When interstitial H near the interface of amorphous La2O3 on amorphous SiO2 (2.4 Å into the amorphous SiO2 from interface 1, bonded to 1 O at charge +1, bonded to 1 Si at charge -1) is calculated with HISS (remark: one site in one model; shallow levels aren't counted; includes a wider rearrangement of the stack), the stable charge state at the VBM of amorphous La₂O₃ is 1 e and the most stable charge state when E_F lies at the CBM of a-La₂O₃ is -1 e.